Computed values

With the RPA on formation and cohesion (on r²SCAN's orbitals), we obtain for PCl2F in Pnma a RPA cohesive energy of 2.89 eV/atom and a random-phase-approximation (RPA) formation energy of -1.29 eV/atom.

With the RPA on formation and cohesion (on r²SCAN's orbitals), we obtain for Cu2SnS3 in Cc a RPA cohesive energy of 3.44 eV/atom.